DFT results

We ran r2SCAN+rVV10 on the cubic LaSe(100)/fcc Pd(100) interface and found that its interface separation energy is 3.01 J/m2, its minimum distance across the interface d_min is 2.52 Å and its contact potential difference Φ(film) − Φ(substrate) is -2.98 eV.

When F-43m TaRuSb(110) on Pnma GeS(001), fit 2 is calculated with r2SCAN+rVV10, the interface separation energy is 1.58 J/m2, the minimum distance across the interface d_min is 2.37 Å and the interface dipole Δ is -0.373 eV.

When the trigonal PtSe2(0001)/anti-ThCr2Si2-type Gd2BiO2(101) interface, fit 2 is calculated with r2SCAN+rVV10, the interface separation energy is 0.638 J/m2, the minimum distance across the interface d_min is 2.87 Å and the contact potential difference Φ(film) − Φ(substrate) is 2.75 eV.

We ran r2SCAN+rVV10 on the cubic CdS(110)/tetragonal CdSnP2(110) interface and found that its interface separation energy is 1.32 J/m2, its minimum distance across the interface d_min is 2.49 Å and its interface dipole Δ is 0.115 eV.

When Fm-3m Ni(111) on R-3c CaCO3(0001) is calculated with r2SCAN+rVV10 (remark: this method failed a lab check: work of separation), the interface separation energy is 0.825 J/m2.

When the tetragonal BiOF(001)/tetragonal InGaP2(001) [zincblende (100)] interface is calculated with r2SCAN+rVV10, the interface separation energy is 0.367 J/m2, the minimum distance across the interface d_min is 2.17 Å and the interface dipole Δ is -1.04 eV.

We ran r2SCAN+rVV10 on the rhombohedral GeSb2Te4(0001)/rhombohedral RbPrSe2(0001) interface and found that its interface separation energy is 0.263 J/m2, its minimum distance across the interface d_min is 3.78 Å and its interface dipole Δ is 2.32 eV.

When the CrB-type NiB(111)/hexagonal MnTe(10-12) interface is calculated with r2SCAN+rVV10 (remark: this method failed a lab check: work of separation), the interface separation energy is 1.14 J/m2.